a-SiO₂ surface at a coverage of 4.1 OH/nm², band of the Si-O stretch of OH bonded to Hf and Si (one mode per cell) at the reacting site after the step O-H* + HfCl4 → O-HfCl3* + HCl, supercell cross-section 1.5 nm²; r2SCAN+rVV10 (remark: not checked against measurements; one small patch, and a learned potential made the glass; the product may have lower forms); infrared intensity (per cell, field normal to the surface): 16 km/mol